First-principles data

cubic diamond (C), substitutional manganese atom, charge +1, spin 1, about C3v symmetry, nucleus: Mn with 12 C at 1.77 to 2.56 Å, part of the defect and with the most spin | HSE06 (remark: transition-metal guests' couplings missed their lab check; the orbital term is left out, and may be large) | lowest-magnitude ⁵⁵Mn principal HFCC Aii -15.1 MHz | intermediate-magnitude principal value of the ⁵⁵Mn hyperfine tensor -18.5 MHz | ⁵⁵Mn hyperfine matrix eigenvalue with the largest absolute value -18.5 MHz | core-polarisation part of the ⁵⁵Mn Fermi contact term -273 MHz
gaseous CHCl=CHCl, name: (Z)-1,2-dichloroethylene | G0W0@ωB97X-D3(BJ)//ωB97X-D3(BJ) | binding energy of the occupied level numbered 7 from the HOMO, degenerate sets counted once 15.9 eV | binding energy of the occupied level numbered 8 from the HOMO, degenerate sets counted once 17.5 eV | binding energy of the occupied level numbered 9 from the HOMO, degenerate sets counted once 19.3 eV